Compound, Symmetry, Functional, ΔE_f [eV per atom]
Rb3AuBr2, I4/mmm, MS1, -1.3